ordered Cd0.2Zn0.8Se0.8S0.2 [#82] by r²SCAN => modulus of rigidity (G) 27 GPa, Young's modulus of elasticity 71 GPa